{"formula": "thenardite (Na2SO4)", "sg": "Fddd", "case": "Cl substituting for O, 1 in 16", "xc": "DFT-PBEsol", "calculated width of the largest electronic gap close to EF [eV]": 2.897, "calculated HOMO-LUMO gap [eV]": 0.811}
{"formula": "Sn2GeSi", "sg": "P-4m2", "case": "neutral vacant Si site, 32-atom supercell, referenced to the pure elements", "xc": "DFT (LDA)", "remark": "doubtful: it includes the strain energy of another functional's geometry", "defect formation enthalpy ΔHf [eV]": 1.17}
{"formula": "CdSnP2 chalcopyrite", "xc": "HSE06@PBE", "calculated band gap [eV]": 0.87, "measured": "band gap 1.17 eV (chalcopyrite)"}
{"formula": "CdAl2", "sg": "Immm", "case": "(100) slab, 7.2 Å thick", "xc": "MACE-MPA-0 (machine-learned potential)", "surface energy [J/m^2]": 0.65}
{"formula": "HfZrO4", "sg": "Pmmn", "case": "(010) slab, 3.5 Å thick", "xc": "PBE0@PBE", "IP [eV]": 7.53}
{"formula": "PtPdGeSi", "sg": "Pmn21", "xc": "DFT-PBEsol", "unit-cell edge length a [angstrom]": 3.578, "b lattice parameter [angstrom]": 5.686, "c [angstrom]": 6.048}
{"formula": "Hf2Au", "sg": "I4/mmm", "case": "Ti substitutional on Hf, 1-in-18 doping, with -0.75% equibiaxial strain parallel to (001)", "xc": "AM05", "remark": "doubtful: it includes the strain energy of another functional's geometry", "energy of substitution [eV]": 0.25}
{"formula": "CdHgSTe", "sg": "P3m1", "case": "(11-20) slab, 8.7 Å thick", "xc": "PBE+D3(BJ)", "calculated minimum direct band gap [eV]": 1.137}
{"formula": "HfO2", "sg": "Pbca", "case": "(001) surface, 5.1 Å film", "xc": "PET-OMAD-S (machine-learned potential)", "surface energy [J/m^2]": 1.63}
{"formula": "ThAgPO", "sg": "P4/nmm", "xc": "MACE-MPA-0 (machine-learned potential)", "V/N [Å3/atom]": 17.3}
{"formula": "Na2H6SeSO10", "sg": "P1", "case": "Hg substitutional on Na (site 1 of 2), site fraction 1/4", "xc": "r2SCAN+rVV10", "total spin moment per cell [Bohr magnetons]": 1, "maximum local spin moment [Bohr magnetons]": 0.262}
{"formula": "Fe3NiB2", "sg": "Fmm2", "case": "(110) slab, 7.2 Å thick", "xc": "DFT-PBEsol", "mean NN distance [angstrom]": 2.029, "slab thickness d between the centres of the outermost atoms [angstrom]": 6.369, "separation of the closest pair of atoms [angstrom]": 1.904}
{"formula": "HfZr2TiN4", "sg": "R3m", "case": "neutral Hf vacancy, 32-atom cell", "xc": "DFT-PBEsol", "DOS near EF (about ±0.4 eV) [states/eV per atom]": 0.312}
{"formula": "CaCu5-type LaCu5", "xc": "DFT-PBE", "DOS near EF (about ±0.4 eV) [states/eV per atom]": 0.610}
{"formula": "TaMoS4", "sg": "P-6m2", "case": "neutral vacant S site (next to 3 Ta), 24-atom simulation cell", "xc": "vdW-DF-C09", "DOS near EF (about ±0.4 eV) [states/eV per atom]": 0.253}
{"formula": "orthorhombic Cu2GeSe3", "case": "(010) slab, 5.9 Å thick", "xc": "DFT (LDA)", "DOS near EF (about ±0.2 eV) [states/eV per atom]": 0.268}